Q: What does LDA give for VP2 (P6/mmm)?
A: The mean density of states in a window of roughly ±0.2 eV centred on E_F is 0.867 states/eV per atom and the average band velocity magnitude at E_F is 4.620 10⁵ m/s.

Q: What does r²SCAN give for Mg3Rh2CuIn3 (P-62m)?
A: The mean density of states in a window of roughly ±0.2 eV centred on E_F is 0.404 states/eV per atom.

Task: estimate the LDA result for TaCr2 (Fd-3m).
Answer: mean density of states in a window of roughly ±0.2 eV centred on E_F 1.064 states/eV per atom

Task: estimate the HSE06+D3(BJ) result for Pt3Se4Te2 (P3m1) (uniaxial [11-20] strain of -0.8%).
Answer: mean density of states in a window of roughly ±0.2 eV centred on E_F 0.230 states/eV per atom, E(ε) − E(0) 0.599 meV atom⁻¹ and axial stress under uniaxial loading (tensile positive) -1.186 GPa

Task: estimate the sX-LDA result for CaAuSb (P6_3mc) (uniaxial [1-100] strain of -2.4%).
Answer: mean density of states in a window of roughly ±0.2 eV centred on E_F 0.040 states/eV per atom

Q: What does HSE06 give for Al (P-62m) (remark: doubtful: differences from other cells or methods may come from unequal k-meshes, smearings or other settings)?
A: The mean density of states in a window of roughly ±0.2 eV centred on E_F is 0.402 states/eV per atom.

Q: What does WC give for TiNbZn2 (P4/mmm) (uniaxial [100] strain of +2%)?
A: The mean density of states in a window of roughly ±0.2 eV centred on E_F is 0.694 states/eV per atom and the average band velocity magnitude at E_F is 3.719 10⁵ m/s.

Task: estimate the AM05 result for NbMoCu (P4/nmm).
Answer: mean density of states in a window of roughly ±0.2 eV centred on E_F 0.824 states/eV per atom

Q: What does LDA (VWN) give for Sr2Zn3 (P-3m1)?
A: The mean density of states in a window of roughly ±0.2 eV centred on E_F is 0.763 states/eV per atom.

Task: estimate the r²SCAN+SOC result for HfPdCuGe2 (I-4m2).
Answer: mean density of states in a window of roughly ±0.2 eV centred on E_F 0.248 states/eV per atom

Task: estimate the GGA-PBEsol result for Ta4Cr3 (P6/mmm).
Answer: mean density of states in a window of roughly ±0.2 eV centred on E_F 0.778 states/eV per atom

Q: What does LDA give for TiAg2In (P2/m)?
A: The mean density of states in a window of roughly ±0.2 eV centred on E_F is 0.648 states/eV per atom and the average band velocity magnitude at E_F is 3.491 10⁵ m/s.

Task: estimate the HSE06 result for Heusler TiCu2In (Fm-3m).
Answer: mean density of states in a window of roughly ±0.2 eV centred on E_F 0.377 states/eV per atom and average band velocity magnitude at E_F 5.891 10⁵ m/s

Q: What does r²SCAN give for MnFePt (Imm2) (keeping the MnFeNi lattice)?
A: The mean density of states in a window of roughly ±0.2 eV centred on E_F is 0.872 states/eV per atom, the average band velocity magnitude at E_F is 3.225 10⁵ m/s, the DOS spin polarization near E_F is 0.67 % and the maximum atom-resolved spin moment is 3.131 Bohr magnetons.

Task: estimate the mBEEF result for YV2Ge2 (I4/mmm).
Answer: mean density of states in a window of roughly ±0.2 eV centred on E_F 0.376 states/eV per atom

Task: estimate the optB86b-vdW result for LuAl (Pm-3m) (+1.6% [001] uniaxial strain, lateral dimensions fixed).
Answer: mean density of states in a window of roughly ±0.2 eV centred on E_F 0.426 states/eV per atom, average band velocity magnitude at E_F 6.374 10⁵ m/s, E(ε) − E(0) 1.343 meV atom⁻¹ and axial stress under uniaxial loading (tensile positive) 1.244 GPa

Task: estimate the r²SCAN result for YCoSi (P4/nmm).
Answer: mean density of states in a window of roughly ±0.2 eV centred on E_F 0.510 states/eV per atom, DOS spin polarization near E_F 15.57 % and maximum atom-resolved spin moment 0.125 Bohr magnetons

Q: What does vdW-DF3-opt2 give for MgGa3 (Pm-3m)?
A: The mean density of states in a window of roughly ±0.2 eV centred on E_F is 0.362 states/eV per atom and the average band velocity magnitude at E_F is 12.18 10⁵ m/s.

Task: estimate the r²SCAN result for Mg5Y (Cmmm).
Answer: mean density of states in a window of roughly ±0.2 eV centred on E_F 0.547 states/eV per atom

Task: estimate the r²SCAN+rVV10 result for Fe3Al2Pb (P-6m2).
Answer: mean density of states in a window of roughly ±0.2 eV centred on E_F 0.449 states/eV per atom, DOS spin polarization near E_F -23.85 % and maximum atom-resolved spin moment 2.266 Bohr magnetons

Q: What does r²SCAN+D3(BJ)-ATM give for 2H-TaS2 (uniaxial [11-20] strain of -1.5%)?
A: The mean density of states in a window of roughly ±0.2 eV centred on E_F is 0.747 states/eV per atom, the E(ε) − E(0) is 2.585 meV atom⁻¹ and the axial stress under uniaxial loading (tensile positive) is -2.924 GPa.

Task: estimate the rVV10 result for NbCd3 (Pm-3m).
Answer: mean density of states in a window of roughly ±0.2 eV centred on E_F 0.460 states/eV per atom and average band velocity magnitude at E_F 4.500 10⁵ m/s

Task: estimate the MS-PBEl result for Au3Cu (Cmmm).
Answer: mean density of states in a window of roughly ±0.2 eV centred on E_F 0.300 states/eV per atom and average band velocity magnitude at E_F 10.62 10⁵ m/s

Task: estimate the MS2 result for Ti6InSi (P-6m2).
Answer: mean density of states in a window of roughly ±0.2 eV centred on E_F 0.752 states/eV per atom